{"compound": "Ir3Hf2Mg", "space_group": "P4/mmm, tetragonal", "method": "DFT-PBEsol", "volume per atom [A^3/atom]": 16.4}
{"compound": "ZnCu2SiS3Se", "space_group": "Cm, monoclinic", "method": "PET-MAD-S 1.6 (machine-learned potential)", "formation energy per atom [eV atom⁻¹]": -0.65}
{"compound": "Al3La3Si", "space_group": "Imm2, orthorhombic", "method": "DFT-PBEsol", "lowest zone-centre optic mode frequency (negative when imaginary) [cm-1]": 59.21}
{"compound": "ZnIrY", "space_group": "Cmcm, orthorhombic", "method": "DFT-PBEsol", "volume per atom [A^3/atom]": 18.4}
{"compound": "Ga2Rh3Ca", "space_group": "P6/mmm, hexagonal", "system": "zinc at the gallium position (ZnGa), 1 in 12", "method": "r2SCAN+SOC", "remark": "doubtful: it includes the strain energy of another functional's geometry", "ΔE_sub [eV]": 0.92}
{"compound": "ZnSc2N", "space_group": "Cmcm, orthorhombic", "method": "DFT-r2SCAN", "volume per atom [A^3/atom]": 15.1}
{"compound": "MgRh2Zn3Si2", "space_group": "P3m1", "system": "Bi substituting for Si (site 1 of 2), 1 in 8", "method": "DFT-r2SCAN", "unit cell dimension a [Å]": 4.134, "length of lattice vector c [Å]": 8.322, "average distance from the dopant site to its 3 nearest neighbors [Å]": 2.588, "ΔV/V (per-atom volumes) [%]": 3.227}
{"compound": "InCuGe2O6", "space_group": "R3, rhombohedral", "method": "BLYP", "density of states within about 0.4 eV of the Fermi energy [states/eV per atom]": 0.738}
{"compound": "CdCu2SiS2Se2", "space_group": "C2, monoclinic", "system": "gallium at the cadmium position (GaCd), 1 in 4", "method": "DFT-HSE06", "calculated maximum gap around the Fermi energy [eV]": 0.451, "calculated HOMO-LUMO gap [eV]": 0.000}
{"compound": "BiNi(100)", "space_group": "Cmcm, orthorhombic", "system": "7.4 Å film", "method": "HSE03+SOC", "work function [eV]": 4.15}
{"compound": "BaLa4", "space_group": "I4/mmm", "system": "(101) surface, 7.3 Å film", "method": "HSEsol", "work function [eV]": 2.68}
{"compound": "Al3Ru6NbTi2", "space_group": "P-3m1, trigonal", "method": "r2SCAN+SOC", "density of states within about 0.4 eV of the Fermi energy [states/eV per atom]": 0.683}